{"formula": "bare W(110) following hydrogen adsorption, 4.7 × 10¹⁴ cm⁻² H added", "case": "periodic surface cell, 0.85 nm² in area", "xc": "r2SCAN+rVV10", "mean Bader charge (added H bonded to 3 W) [e]": -0.50, "mean H-W bond length (added H bonded to 3 W) [Å]": 1.992}